Calculated properties

Crystal	System	Functional	Remark	Result
alpha-phase Al2O3 with a clean exposed (0001) plane	ordered monolayer of the phosphonic acid C6H6F9O3P (R-PO(OH)2 → RPO3H* + H*, R = 1H,1H,2H,2H-perfluorohexyl, H* on a surface anion)	optB88-vdW on rev-vdW-DF2 geometries	not checked against measurements; a small difference, which magnifies errors; at one density or more, protons moved, so the layer isn't quite the equation's product; at one density or more, includes a rearrangement of the surface	reaction energy per added molecule (on going from 2.04 to 2.56 per nm², negative if favourable) -5.5 eV; reaction energy per added molecule (on going from 2.56 to 3.41 per nm², negative if favourable) -2.6 eV
gas-phase ion-pair dissociation e⁻ + ReCl2 → ReCl⁺ + Cl⁻ + e⁻	-	PBE0-D3(BJ)//ωB97X-D3(BJ)	not checked against measurements	thermochemical threshold energy at 0 K 8.86 eV